hydrogen-passivated Si(100)-2×1 surface with one H bonded to each dimer Si atom, reaction Si-H* + AlMe3 → Si-Me* + AlHMe2 (ligand's swap with surface hydrogen), in-plane supercell area of 1.18 nm² by r²SCAN+rVV10 (remark: so low a frequency is only rough) -> saddle-point imaginary-mode frequency (lower bound) 180 cm^-1
β-Si3N4(0001) (NH2: 6.0/nm², NH: 6.0/nm²), reaction N-H* + N-Ti(OiPr)3* → (N)2Ti(OiPr)2* + iPrOH (later ligand exchange; following N-H* + Ti(OiPr)4 → N-Ti(OiPr)3* + iPrOH; the grafted Ti is bonded to one NH of the surface), in-plane supercell area of 1.50 nm² by r²SCAN+rVV10 (remark: so low a frequency is only rough) -> saddle-point imaginary-mode frequency (lower bound) 60 cm^-1